{"formula": "CuRhVS4", "sg": "Imma, No. 74", "xc": "hybrid DFT (HSE06)", "calculated band gap [eV]": 0.00}
{"formula": "VRhZn", "sg": "P4/nmm", "xc": "DFT (r2SCAN)", "plasma frequency [eV]": 2.66, "rms Fermi velocity [×10⁵ m/s]": 2.91, "resistivity times mean free path [×10⁻¹⁶ Ω m²]": 23.8, "lowest plasma frequency [eV]": 1.41, "highest plasma frequency [eV]": 3.10, "resistivity times mean free path along best axis [×10⁻¹⁶ Ω m²]": 16.8}